Within DFT (r2SCAN), thallium at the Σ7 (321)[$\bar{1}$11] symmetric tilt grain boundary in fcc gold (substituting for Au 0.6 Å from the boundary plane, one solute atom per 0.95 nm²) (remark: this method missed its lab check) is found to have a segregation energy relative to a substitutional site in bulk Au (negative = favorable segregation) of -0.35 eV.